Simulation summary

compound; theory; remark; distance to the closest Ir atom at the transition state for the easiest surface hop [angstrom]; transition-state height above the clean surface's topmost atom, for the lowest-barrier hop [angstrom]; net Bader charge at the saddle point of the lowest-energy hopping path [e]; abs(ms) of the adatom from Hirshfeld partitioning, saddle point of the lowest-barrier hop [μ_B]
isolated manganese adatom on the (111) surface of iridium subjected to 3% tensile biaxial strain; r²SCAN+rVV10; the program warned about an electronic state; 2.45; 1.94; 0.81; 4.49